Computed values

formula; space group; system; theory; vacancy-induced change in total magnetic moment [μB]
ReBiO4; C2/c; neutral oxygen vacancy defect; r2SCAN; 0.09
KCu3WS4; P2; neutral Cu vacancy; r2SCAN; 0.17
GaCo3FeTi2Ge; P4/nmm; neutral iron vacancy defect; r2SCAN; 1.9
NiLi2O3; C2/m; neutral oxygen vacancy defect; r²SCAN+U; 0.00
Sc2Se3; Fddd; neutral selenium vacancy defect; r²SCAN+rVV10; 0.00
TaAgCs2Te4; Fddd; neutral silver vacancy defect; r2SCAN; 0.00
Ir2Al; P2/m; neutral Ir vacancy; r2SCAN; 0.00
AgSr4LiAs2Te2; Pmmn; neutral tellurium vacancy defect; r²SCAN+rVV10; 0.00
In6PtPd4Ni13N4; P4/mmm; neutral nitrogen vacancy defect; r2SCAN; 0.00
RhNi2Y3Sb3; Pnma; neutral yttrium vacancy defect; r2SCAN; 0.00
ZnAl2Se4; I-4; neutral Zn vacancy; r²SCAN+rVV10; 2
Sn2CdRb2S4; Iba2; neutral cadmium vacancy defect; r2SCAN; 2